With r2SCAN meta-GGA, we obtain for a neutral vacancy on the Cd sublattice in Cd5OS4 [I-4m2, no. 119] a change of the net moment by a vacancy of 0.00 μB.
Calculations on a neutral vacancy on the Ba sublattice in BaIrSb2 [Cmcm, no. 63] with r2SCAN meta-GGA yield a change of the net moment by a vacancy of 0.00 μB.
Calculations on a neutral vacancy on the Co sublattice in TaCoIr2 [P4/mmm, no. 123] with r2SCAN meta-GGA yield a change of the net moment by a vacancy of 1.83 μB.
With r²SCAN+U, we obtain for a neutral vacancy on the Mo sublattice in Y6WMo5O18 [P21, no. 4] a change of the net moment by a vacancy of 0.00 μB.
With r2SCAN meta-GGA, we obtain for a neutral Nb vacancy in Ca7Y8Mn8GeNb8O48 [P1] a change of the net moment by a vacancy of 1 μB.
Calculations on a neutral vacancy on the Se sublattice in Sr6Zn2As2Se5 [R-3m, no. 166] with r²SCAN+rVV10 yield a change of the net moment by a vacancy of 0.25 μB.
Calculations on a neutral vacancy on the Cu sublattice in Cu2WTe4 [Pban, no. 50] with r²SCAN+rVV10 yield a change of the net moment by a vacancy of 0.00 μB.
Calculations on a neutral vacancy on the Ag sublattice in Li3Ag4Cd6In7S20 [I-4, no. 82] with r²SCAN+rVV10 yield a change of the net moment by a vacancy of 0.00 μB.
Calculations on a neutral vacancy on the Ag sublattice in Ag4PbMg13In2Te20 [P1, no. 1] with r²SCAN+rVV10 yield a change of the net moment by a vacancy of 0.00 μB.
With r2SCAN meta-GGA, we obtain for a neutral vacancy on the Nb sublattice in Nb7Ru6B8 [Pm, no. 6] a change of the net moment by a vacancy of -0.16 μB.
With r2SCAN meta-GGA, we obtain for a neutral vacancy on the Ga sublattice in Mg6AgGa3 [P21/m, no. 11] a change of the net moment by a vacancy of 0.00 μB.
Calculations on a neutral vacancy on the O sublattice in powellite (calcium molybdate) with r2SCAN meta-GGA yield a change of the net moment by a vacancy of 0.00 μB.
Calculations on a neutral vacancy on the O sublattice in ordered Ga0.5Al1.5O3 [Ia-3, no. 206] with r²SCANh yield a change of the net moment by a vacancy of 0.00 μB.
Calculations on a neutral vacancy on the N sublattice in Li8Zr7N12 [C2/m, no. 12] with r2SCAN meta-GGA yield a change of the net moment by a vacancy of 0.00 μB.
With r2SCAN meta-GGA, we obtain for a neutral vacancy on the N sublattice in Li12Mg3Hf2Zr7N18 [Cm, no. 8] a change of the net moment by a vacancy of 0.00 μB.
Calculations on a neutral O vacancy in Ba2LuTaO6 [I4/m] with r2SCAN meta-GGA yield a change of the net moment by a vacancy of 0.00 μB.